DFT results

Ta(110) with a terrace Cl coverage of 3.3 nm⁻², etch step *TaCl3 + *Cl → TaCl4(g) (the Ta is an adatom, and takes Cl from the terrace), lateral cell area of 1.23 nm²
functional: r2SCAN+rVV10
remark: not checked against measurements; a structure isn't fully relaxed; its electronic state is in doubt
activation energy: 0.94 eV
backward barrier from an intermediate: 0.06 eV

amorphous Al2O3 with 7.2×10¹⁴ OH/cm², reaction O-H* + RuCp2 → O-Ru(C5H5)* + CpH (RuCp2 = bis(cyclopentadienyl)ruthenium), lateral cell area: 1.11 nm²
functional: r2SCAN+rVV10
remark: this method missed its lab check on barriers; one patch of a glass that a learned potential made; the slab has a lower form
activation barrier from the adsorbed state: 2.14 eV
E_TS relative to the separated reactants: 1.24 eV

(2×1) Si(100) with H on every dimer atom, one each, etch step (*Si)2(*SiH)SiF + H2O(g) → (*Si)2SiF(OH) + *SiH2 (H2O breaking the Si-Si dimer bond), lateral cell area of 1.18 nm²
functional: ωB97M-V//r2SCAN+rVV10
remark: r2SCAN+rVV10 missed its lab check on barriers
activation energy from the adsorbed state: 1.16 eV
transition state energy with respect to the separated reactants: 0.86 eV
transition-state energy relative to the final state, E_TS − E_FS: 2.09 eV
maximum energy climb along the reaction path, from any state to a later one: 1.16 eV

otherwise clean Si0.5Ge0.5(001)-2×1, strained to the lattice of Si (−2.0%), reaction BH* → B* + H* (decomposition of an adsorbed fragment; the group's H moves to a surface Ge atom that is bonded to its site) bridging neighbouring atoms of two dimers in one row (Si and Si), 2.36 nm² cell
functional: r2SCAN+rVV10
remark: this method missed its lab check on barriers; one random arrangement of the alloy; the reference surface relaxed to a lower form; the surface rearranged as it relaxed
activation energy: 2.05 eV
reverse barrier height E_b,rev: 1.43 eV

amorphous Si2N2O (1.7 NH2/nm², 3.4 OH/nm², 3.4 NH/nm²), reaction O-H* + Si3H8 → O-SiH2(SiH3)* + SiH4, lateral cell area: 1.18 nm²
functional: HSE06-D3(BJ)//r2SCAN+rVV10
remark: r2SCAN+rVV10 missed its lab check on barriers; its edge-sharing tetrahedra may be unusually reactive; one patch of a glass that a learned potential made; the slab has a lower form
activation barrier from the adsorbed state: 1.58 eV
E_TS relative to the separated reactants: 0.85 eV

a-Si3N4 with 4.3 NH2/nm² and 4.3 NH/nm², reaction N-H* + Hf(NEtMe)4 → N-Hf(NEtMe)3* + HNEtMe (Hf(NEtMe)4 = tetrakis(ethylmethylamido)hafnium), lateral cell area: 2.33 nm²
functional: ωB97M-V//r2SCAN+rVV10
remark: r2SCAN+rVV10 missed its lab check on barriers; its edge-sharing tetrahedra may be unusually reactive; one patch of a glass that a learned potential made; the slab has a lower form
activation barrier from the adsorbed state: 0.57 eV
E_TS relative to the separated reactants: -0.81 eV

AlN(0001), with NH2 on three in four of the top Al atoms and NH3 on the rest, reaction N-H* + Ru(C6H6)(chd) → N-Ru(chd)(C6H6·H)* (Ru(C6H6)(chd) = (benzene)(1,3-cyclohexadiene)ruthenium), 1.00 nm² cell
functional: optB88-vdW//r2SCAN+rVV10
remark: r2SCAN+rVV10 missed its lab check on barriers; a higher saddle may lie on the way; a lower path may exist; the polar slab has an unscreened field
activation barrier from the adsorbed state: 3.37 eV
E_TS relative to the separated reactants: 2.62 eV

α-cristobalite SiO2(101) with 4.9 single Si-OH groups per nm², reaction O-InMe2* + O3 → O-InMe(OOOMe)* (oxidant's insertion; following O-H* + InMe3 → O-InMe2* + CH4; the grafted In is bonded to one O and one OH of the surface), 1.63 nm² slab cell
functional: RPBE//r2SCAN+rVV10
remark: not checked against measurements; one determinant describes ozone poorly; the surface has already gained unpaired spins
activation energy from the adsorbed state: 0.10 eV

bare Ge(100), with buckled dimers (p(2×2)), etch step COF2(g) → COF (on 1 Ge) + F (on 1 Ge) (COF2 breaking its C-F bond), 1.28 nm² cell
functional: HSE06-D3(BJ)//r2SCAN+rVV10
remark: not checked against measurements
activation energy from the adsorbed state: 0.40 eV
TS energy relative to isolated reactants: 0.06 eV
back-reaction barrier: 1.87 eV
ΔE‡_overall (maximum of E_j − E_i with state j after state i): 0.40 eV

GaF3(01-12) at its fivefold site, ligand transfer F* + BCl3 → Cl* + BFCl2, which hands Cl to a top Ga atom (originally bonded to 5 F), lateral cell area of 2.01 nm²
functional: rev-vdW-DF2//r2SCAN+rVV10
remark: r2SCAN+rVV10 missed its lab check on barriers; a lower path may exist; the saddle may be that of another motion
activation energy from the adsorbed state: 0.13 eV
transition state energy with respect to the separated reactants: -0.72 eV
activation energy of the reverse reaction, measured from the adsorbed products: 0.06 eV

Ru (0001), bare, reaction Ta(NtBu)(NMe2)3 → Ta(NMe2)3* + NtBu* (Ta(NtBu)(NMe2)3 = (tert-butylimido)tris(dimethylamido)tantalum), lateral cell area: 1.01 nm²
functional: optB88-vdW//r2SCAN+rVV10
remark: r2SCAN+rVV10 missed its lab check on barriers; crowded by its periodic images
activation barrier from the adsorbed state: 0.78 eV
E_TS relative to the separated reactants: -2.54 eV

amorphous HfO2 with 6.7×10¹⁴ OH/cm², reaction OH* + iPrOH → OiPr* + H2O (iPrOH = isopropanol), lateral cell area: 1.19 nm²
functional: r2SCAN+rVV10
remark: this method missed its lab check on barriers; one patch of a glass that a learned potential made
activation barrier from the adsorbed state: 0.56 eV
E_TS relative to the separated reactants: -0.69 eV

Mo (110), bare, reaction Mo(PhEt)2 → Mo(PhEt)* + PhEt* (Mo(PhEt)2 = bis(ethylbenzene)molybdenum) at a full inhibitor layer of 3-hexyne (bound by hexyne → C6H9* + ½ H2; 3.3 per nm²), lateral cell area: 1.54 nm²
functional: rev-vdW-DF2//r2SCAN+rVV10
remark: not checked against measurements; a surface atom is drawn up, over an unknown barrier; from a constrained structure, not a true saddle; its electronic state is in doubt; the inhibitors move aside, over an unknown barrier
activation barrier from the adsorbed state: 8.84 eV

bare tetragonal W2N(001), of the β-Mo2N type, reaction aniline → NHPh* + H* (by N-H scission, on the surface's metal atoms), lateral cell area: 1.46 nm²
functional: rev-vdW-DF2//r2SCAN+rVV10
remark: r2SCAN+rVV10 missed its lab check on barriers; its electronic state is in doubt; the slab has a lower form
activation barrier from the adsorbed state: 0.87 eV
E_TS relative to the separated reactants: -2.18 eV

otherwise clean Si(001)-2×1, with one Ga atom as the first atom's partner in its dimer, reaction H* + H* → H2(g) (recombinative desorption) at neighbouring atoms of two dimers in one row (Si-H and Si-H), 2.36 nm² cell
functional: r2SCAN+rVV10
remark: this method missed its lab check on barriers; a bare dimer is flat rather than buckled in some state
activation energy: 2.24 eV
reverse reaction barrier relative to the adsorbed product state: 0.10 eV

a-InGaZnO4 surface, OH coverage 6.9 nm⁻², reaction O-H* + O-MoO2Cl* → (O)2MoO2* + HCl (later ligand exchange; following O-H* + MoO2Cl2 → O-MoO2Cl* + HCl; the grafted Mo is bonded to one O and one OH of the surface), 1.16 nm² slab cell
functional: rev-vdW-DF2//r2SCAN+rVV10
remark: r2SCAN+rVV10 missed its lab check on barriers; one patch of a glass that a learned potential made
activation energy: 0.55 eV
reverse reaction barrier relative to the adsorbed product state: 0.14 eV
effective energy barrier including the desorption step (largest climb from any state to any later state): 0.82 eV

Cu2O(100) with 5.6 bridging OH per 100 Å² (model for the native oxide on copper), reaction O-H* + RuCpEt(CO)2 → O-Ru(C5H5)(CO)2* + C2H6 (RuCpEt(CO)2 = dicarbonyl(cyclopentadienyl)(ethyl)ruthenium), lateral cell area: 1.43 nm²
functional: r2SCAN+rVV10
remark: this method missed its lab check on barriers
activation barrier from the adsorbed state: 1.75 eV
E_TS relative to the separated reactants: 0.91 eV

amorphous MoO3 with 4.1 OH/nm² (model of the native oxide on Mo), reaction Hf(NMe2)4 → Hf(NMe2)3* + NMe2* (Hf(NMe2)4 = tetrakis(dimethylamido)hafnium) at a full inhibitor layer of ethanol (bound by EtOH + OH* → C2H5O* + H2O; 3.4 per nm²), less one molecule per cell,, lateral cell area: 1.46 nm²
functional: HSE06-D3(BJ)//r2SCAN+rVV10
remark: not checked against measurements; a structure isn't fully relaxed; from a constrained structure, not a true saddle; one patch of a glass that a learned potential made
activation barrier from the adsorbed state: 0.77 eV

(100) crystal plane of beta-phase ZrF4, as a surface, ligand transfer F* + AlCl(CH3)2 → CH3* + AlFCl(CH3), which hands CH3 to a top Zr atom (originally bonded to 6 F; already with 2 CH3 in place of as many F), lateral cell area of 1.54 nm²
functional: ωB97M-V//r2SCAN+rVV10
remark: r2SCAN+rVV10 missed its lab check on barriers; a higher saddle may lie on the way; a lower path may exist; the barrier may be largely the molecule's release from another site; the saddle may be that of another motion; this method's largest rise lies between other states
activation energy from the adsorbed state: 2.20 eV
transition state energy with respect to the separated reactants: 0.58 eV
backward barrier from an intermediate: 1.10 eV

amorphous Ta2O5 with 4.7 OH per nm², reaction O-H* + MoCl5 → O-MoCl4* + HCl at a full inhibitor layer of bis(dimethylamino)dimethylsilane (bound by SiMe2(NMe2)2 + H* → SiC4H12N* + C2H7N; 3.1 per nm²), less one molecule per cell,, 1.27 nm² cell
functional: rev-vdW-DF2//r2SCAN+rVV10
remark: not checked against measurements; an unconfirmed saddle; one patch of a glass that a learned potential made; other bonds change too; the adsorbed precursor is ionized, so this holds only at about one per cell; the slab has a lower form
activation barrier from the adsorbed state: 0.44 eV

model of the native oxide film on cobalt, wurtzite CoO(0001) with bridging OH at a surface density of 5.7 nm⁻², reaction O-H* + MoO2Cl2 → O-MoO2Cl* + HCl, lateral cell area: 1.40 nm²
functional: HSE06-D3(BJ)//r2SCAN+rVV10
remark: r2SCAN+rVV10 missed its lab check on barriers; a lower path may exist; a structure isn't fully relaxed; includes a rearrangement of the surface; other bonds change too
activation barrier from the adsorbed state: 1.56 eV

pristine monoclinic ZrO2(-111), etch step *OH + *OH → *O + H2O(g) (H2O forming from OH and a neighbouring OH; once the site has reacted with 2 HBr), lateral cell area of 1.33 nm²
functional: rev-vdW-DF2//r2SCAN+rVV10
remark: not checked against measurements; a higher saddle may lie on the way; the initial surface may have a lower form; the saddle covers only a later part of the step
activation energy: 1.16 eV

otherwise clean Si(001) 2×1 surface with one substitutional C atom dimerised with the first atom, reaction Cl* + H* → HCl(g) (recombinative desorption) at neighbouring atoms of two dimers in one row (Si-Cl and Si-H), 2.36 nm² slab cell
functional: HSE06-D3(BJ)//r2SCAN+rVV10
remark: r2SCAN+rVV10 missed its lab check on barriers; no saddle was found
energy barrier measured from the start of the path: 2.45 eV
effective energy barrier including the desorption step (largest climb from any state to any later state): 2.48 eV

Cu (111), bare, reaction SiH4 → SiH3* + H*, lateral cell area: 0.88 nm²
functional: optB88-vdW//r2SCAN+rVV10
remark: r2SCAN+rVV10 missed its lab check on barriers; the saddle may be that of another motion
activation barrier from the adsorbed state: 0.03 eV
E_TS relative to the separated reactants: -0.05 eV
highest barrier measured from an on-path minimum: 0.09 eV